Simulation summary

Formula; Symmetry; System; Functional; Remark; Result
rock-salt lead(II) selenide; -; nickel dopant on a lead site, 1 out of 16; r²SCAN+rVV10; -; "net spin moment of the cell 2 μB; largest spin moment on one atom 1.411 μB"
Ca2BiSbO6; R-3; W substituting for Sb, 1 in 4; vdW-DF-cx; -; "net spin moment of the cell 1 μB; largest spin moment on one atom 0.496 μB"
Sn2TiO4; P42/mbc; Hf substituting for Sn, 1 in 8; DFT-PBEsol; doubtful: the moment doesn't fit the electron count, so bands are partly filled on this k-mesh; "net spin moment of the cell 1.333 μB; largest spin moment on one atom 0.155 μB"
Al2Ga3In2Sb7; Imm2; neutral interstitial aluminum, supercell of 28 atoms; hybrid DFT (HSE06); doubtful; "net spin moment of the cell 0.500 μB; largest spin moment on one atom 0.090 μB"
Ba3Mn2WO9; P-3m1; neutral Li interstitial, 30-atom cell; DFT-PBEsol; doubtful: the moment doesn't fit the electron count, so bands are partly filled on this k-mesh; "net spin moment of the cell 15.27 μB; largest spin moment on one atom 3.402 μB"
Br6Cs2IrLi; P-3m1; selenium dopant on a bromine site, 1 out of 18; SCAN+rVV10; -; "net spin moment of the cell 0.999 μB; largest spin moment on one atom 0.390 μB"
CuHfInSe4; Imma; manganese dopant on a copper site, 1 out of 4; WC; doubtful: the moment doesn't fit the electron count, so bands are partly filled on this k-mesh; "net spin moment of the cell 5.163 μB; largest spin moment on one atom 4.335 μB"
ordered Hf0.4Zr0.2Ti0.4S2; P3m1; chlorine dopant on a sulfur site (site 8 of 10), 1 out of 30; rVV10; doubtful; "net spin moment of the cell 0.428 μB; largest spin moment on one atom 0.061 μB"
Cu2Ni; P-3m1; neutral copper on the nickel site, supercell of 27 atoms; r²SCAN+rVV10; doubtful; net spin moment of the cell 2.782 μB
AgIn2MnTe4; I-42m; iron dopant on a manganese site, 1 out of 4; HSE12s; -; "net spin moment of the cell 15.76 μB; largest spin moment on one atom 4.651 μB"
β-lead monoxide; Pbcm; rhenium dopant on a lead site, 1 out of 16; DFT (LDA); doubtful: the moment doesn't fit the electron count, so bands are partly filled on this k-mesh; "net spin moment of the cell 0.703 μB; largest spin moment on one atom 0.157 μB"
CdCsLiO2; C2/m; neutral hydrogen interstitial, supercell of 30 atoms; optB88-vdW; doubtful; "net spin moment of the cell 0.176 μB; largest spin moment on one atom 0.011 μB"